Computed values

Compound, Case, Method, Remark, Result
isolated slab with 6 metal-atom layers built from bulk ferroelectric Pca21 Hf0.5Zr0.5O2 in the (001) orientation, "polar axis c, Hf and Zr in alternate planes, with 2 HF taken up on each face per 26 Å² cell, faces named by its polarization as cut", r²SCAN+rVV10, "not checked against measurements; the film left that phase as it relaxed, and what it became depends on the search", mean bond length in cation layer 1 (counted from the polarization's positive face) 2.106 Å; mean bond length in cation layer 2 (counted from the polarization's positive face) 2.119 Å; mean bond length in cation layer 3 (counted from the polarization's positive face) 2.117 Å; mean bond length in cation layer 4 (counted from the polarization's positive face) 2.117 Å; mean bond length in cation layer 5 (counted from the polarization's positive face) 2.119 Å; mean bond length in cation layer 6 (counted from the polarization's positive face) 2.106 Å
"freestanding HfO2 membrane with (110) faces and 8 cation layers, derived from the monoclinic P21/c polymorph", with 3 NH3 taken up on each face per 38 Å² cell, r²SCAN+rVV10, not checked against measurements, "mean bond length in cation layer 1 (counted from the surface, mean of both faces) 2.116 Å; mean bond length in cation layer 2 (counted from the surface, mean of both faces) 2.139 Å; mean bond length in cation layer 3 (counted from the surface, mean of both faces) 2.123 Å; mean bond length in cation layer 4 (counted from the surface, mean of both faces) 2.126 Å"
"freestanding ZrO2 membrane with (100) faces and 6 cation layers, derived from the monoclinic P21/c polymorph", with 4 H2O taken up on each face per 28 Å² cell, r²SCAN+rVV10, not checked against measurements; some molecules are loosely bound and turn easily; sensitive to the arrangement of H, mean bond length in cation layer 1 (counted from the face with the higher vacuum level) 2.143 Å; mean bond length in cation layer 2 (counted from the face with the higher vacuum level) 2.145 Å; mean bond length in cation layer 3 (counted from the face with the higher vacuum level) 2.143 Å; mean bond length in cation layer 4 (counted from the face with the higher vacuum level) 2.144 Å; mean bond length in cation layer 5 (counted from the face with the higher vacuum level) 2.146 Å; mean bond length in cation layer 6 (counted from the face with the higher vacuum level) 2.143 Å